According to PBE, ordered Hf$_{0.75}$Zr$_{0.25}$O$_2$ in P1 (biaxial ε$_∥$ = +1.5%, (001) plane) has a directionally averaged hole effective mass (harmonic mean) of 1.792 m_0, a strain energy of 6.664 meV per atom and an average in-plane stress (tensile positive) of 6.511 GPa.

According to r²SCAN+D4, wurtzite AlN (at 6 GPa) has a directionally averaged hole effective mass (harmonic mean) of 0.695 m_0.